| Formula | Symmetry | Theory | Remark | MgAgSb–MgAgAs mixing energy (F-43m endmembers as reference) [meV per atom] |
|---|---|---|---|---|
| ordered MgAgSb0.25As0.75 | P-43m, no. 215 | PET-OMAD-S (machine-learned potential) | doubtful: the cell and its end members may not have kept one structure | 7.520 |